Computed values

formula, space group, case, method, remark, result
ordered In0.5Ga0.25Al0.25Sb, "Pmm2, #25", -, GGA-PBEsol, -, min. optical phonon freq. at Γ (imag. as negative) 35.23 cm^-1; average lattice thermal conductivity at room temperature 9.409 W/(m·K); mean κ_lat of the monoisotopic crystal at room temperature 9.474 W/(m·K)
La2Rh4CoNiB2, "I4/mmm, #139", -, SevenNet-l3i5 (machine-learned potential), -, min. optical phonon freq. at Γ (imag. as negative) 32.28 cm^-1
ordered Cs0.5Rb0.5CaBi, "P4mm, #99", -, MACE-MPA-0 (machine-learned potential), -, min. optical phonon freq. at Γ (imag. as negative) 45.12 cm^-1
EuIn2O4I, "P4/mmm, #123", -, MACE-MPA-0 (machine-learned potential), -, min. optical phonon freq. at Γ (imag. as negative) -63.20 cm^-1
ordered Cs0.5Na0.5SnSb, "P-3m1, #164", -, GGA-PBEsol, doubtful, min. optical phonon freq. at Γ (imag. as negative) -34.82 cm^-1
RaS2, "C2/c, #15", (001)-plane biaxial strain: +1.6%, HSE06 hybrid DFT, -, min. optical phonon freq. at Γ (imag. as negative) 50.30 cm^-1
1T-HfSe2, P-3m1, +1.6% uniaxial strain along [1-100], r2SCAN+D3(BJ), -, min. optical phonon freq. at Γ (imag. as negative) 102.5 cm^-1
LaPdP, "F-43m, #216", -, PET-OMat-S (machine-learned potential), -, min. optical phonon freq. at Γ (imag. as negative) 98.77 cm^-1
CsCl-type RuAl, -, (110)-plane biaxial strain: -1.5%, PET-MAD-S 1.6 (machine-learned potential), -, min. optical phonon freq. at Γ (imag. as negative) 316.9 cm^-1
PtGe2, "Pnnm, #58", (001)-plane biaxial strain: +1%, r2SCAN meta-GGA, -, min. optical phonon freq. at Γ (imag. as negative) 80.35 cm^-1
Pb4SnS3Se2, "Imm2, #44", (100)-plane biaxial strain: -2%, r2SCAN meta-GGA, -, min. optical phonon freq. at Γ (imag. as negative) -109.9 cm^-1
ScPd4CuGa2, P4/mmm, -, GGA-PBEsol, -, min. optical phonon freq. at Γ (imag. as negative) 52.83 cm^-1
Lu2Rh2Sb, Immm, -, PET-OMat-S (machine-learned potential), -, min. optical phonon freq. at Γ (imag. as negative) 73.13 cm^-1
BeCu2SnTe4, "I-4, #82", -, GGA-PBEsol, -, min. optical phonon freq. at Γ (imag. as negative) 55.51 cm^-1; average lattice thermal conductivity at room temperature 9.602 W/(m·K); in-plane (⊥ c) lattice thermal conductivity at room temperature 9.987 W/(m·K); c-axis component of the lattice thermal conductivity tensor at room temperature 8.830 W/(m·K); mean κ_lat of the monoisotopic crystal at room temperature 9.865 W/(m·K)
RuNiSi2, "Cm, #8", -, GGA-PBEsol, -, min. optical phonon freq. at Γ (imag. as negative) 159.4 cm^-1; electron-phonon coupling constant λ 0.349; electron mean free path λ (300 K) 6.117 nm
Ag4TiSe4, "I-42m, #121", -, r2SCAN meta-GGA, -, min. optical phonon freq. at Γ (imag. as negative) 14.64 cm^-1
Zn2ZrO4, "Imma, #74", -, r2SCAN meta-GGA, -, min. optical phonon freq. at Γ (imag. as negative) 44.77 cm^-1; mean high-frequency relative permittivity 4.266; zero-frequency electronic refractive index (directional average) 2.066
Ti4Cr, "I4/m, #87", "(001)-plane biaxial strain: +3%, cell clamped out of plane", CHGNet 0.3.0 (machine-learned potential), -, min. optical phonon freq. at Γ (imag. as negative) 81.75 cm^-1
BaMg2As2, "Fddd, #70", -, r2SCAN meta-GGA, -, min. optical phonon freq. at Γ (imag. as negative) 40.41 cm^-1; average lattice thermal conductivity at room temperature 1.465 W/(m·K); mean κ_lat of the monoisotopic crystal at room temperature 1.477 W/(m·K)
PdNiAuIn, "Pmmm, #47", (001)-plane biaxial strain: -3%, HSE06 hybrid DFT, -, min. optical phonon freq. at Γ (imag. as negative) 89.90 cm^-1
ordered K0.5Na0.5CuSe, "P-3m1, #164", "(0001)-plane biaxial strain: -3%, cell clamped out of plane", PET-OMAD-S+D3(BJ) (machine-learned potential), -, min. optical phonon freq. at Γ (imag. as negative) 65.66 cm^-1
Bi2PS, R-3m, -, PET-MAD-S 1.6 (machine-learned potential), doubtful: it relaxed to a cell whose proportions differ from the given one's by over 8%, min. optical phonon freq. at Γ (imag. as negative) 61.28 cm^-1
ordered Mg0.2Zn0.8Se, "R-3m, #166", -, GGA-PBEsol, -, min. optical phonon freq. at Γ (imag. as negative) -65.42 cm^-1
CdHfN2, R-3m, -, r2SCAN meta-GGA, -, min. optical phonon freq. at Γ (imag. as negative) 66.54 cm^-1
Fe2GaV, "Fm-3m, #225", (001)-plane biaxial strain: -0.75%, r2SCAN meta-GGA, -, min. optical phonon freq. at Γ (imag. as negative) 230.6 cm^-1
L21 ZrRu2Sn, -, "(001)-plane biaxial strain: +1%, cell clamped out of plane", GGA-PBEsol, -, min. optical phonon freq. at Γ (imag. as negative) 179.2 cm^-1
ZrAl2Mn3, "P4/mmm, #123", -, HSE06 hybrid DFT, -, min. optical phonon freq. at Γ (imag. as negative) 124.0 cm^-1
SrZn2InGa, "I4mm, #107", -, GGA-PBEsol, -, "min. optical phonon freq. at Γ (imag. as negative) 41.62 cm^-1; basal-plane ρ_e-ph at room temperature 19.46 μΩ cm; ρ_c (phonon-limited, 300 K) 14.72 μΩ cm; electron-phonon coupling constant λ 0.507; electron mean free path λ (300 K) 8.196 nm"
CaAgSb, "P6_3mc, #186", -, GGA-PBEsol, -, min. optical phonon freq. at Γ (imag. as negative) 72.26 cm^-1
VS2, "P6_3mc, #186", -, r2SCAN+rVV10, -, min. optical phonon freq. at Γ (imag. as negative) 33.92 cm^-1
CsLiGeF6, P312, +1.5% biaxial strain in the (0001) plane, HSE06 hybrid DFT, -, min. optical phonon freq. at Γ (imag. as negative) 45.13 cm^-1
LaAuGa2, "R-3m, #166", (0001)-plane biaxial strain: +3%, PET-MAD-S 1.6 (machine-learned potential), -, min. optical phonon freq. at Γ (imag. as negative) 70.26 cm^-1